DFT results

Formula & Space group & Method & Remark & Result \\
\hline
CrIr3 & Pmmn & r²SCAN & metallic, and in good metals electrons carry most of the heat & bulk over shear modulus 1.79; longitudinal sound speed 5.23 km/s; transverse sound speed 2.96 km/s; mean sound speed 3.29 km/s; Debye temperature 409 K; minimum lattice thermal conductivity 1.1 W/(m K) \\
ZnAgNaCl$_4$ & Imma, no. 74 & r²SCAN & - & electron mass (along b) 0.32 m_e; electron mass (along c) 0.37 m_e; electron mass (along a) 0.41 m_e \\